DFT results

At the r2SCAN level, Rh3RuLa2Si4 (P-4m2, #115) shows an imaginary part of the interband dielectric function at 0.5 eV of 36, an imaginary part of the interband dielectric function at 0.75 eV of 30, an imaginary part of the interband dielectric function at 1 eV of 23, an imaginary part of the interband dielectric function at 1.25 eV of 19, an imaginary part of the interband dielectric function at 1.5 eV of 17 and an imaginary part of the interband dielectric function at 2 eV of 13.
According to r2SCAN, RhMgSi3 (Imm2, #44) has an imaginary part of the interband dielectric function at 0.5 eV of 58, an imaginary part of the interband dielectric function at 0.75 eV of 44, an imaginary part of the interband dielectric function at 1 eV of 34, an imaginary part of the interband dielectric function at 1.25 eV of 30, an imaginary part of the interband dielectric function at 1.5 eV of 22 and an imaginary part of the interband dielectric function at 2 eV of 26.
According to r2SCAN, Al2NiMn (P4/mmm, #123) has an imaginary part of the interband dielectric function at 0.5 eV of 48, an imaginary part of the interband dielectric function at 0.75 eV of 29, an imaginary part of the interband dielectric function at 1 eV of 23, an imaginary part of the interband dielectric function at 1.25 eV of 20, an imaginary part of the interband dielectric function at 1.5 eV of 15 and an imaginary part of the interband dielectric function at 2 eV of 11.
At the r2SCAN level, ordered Hf0.5Ti0.5Pd2 (C2/m, #12) shows an imaginary part of the interband dielectric function at 3 eV of 22 and an imaginary part of the interband dielectric function at 5 eV of 12.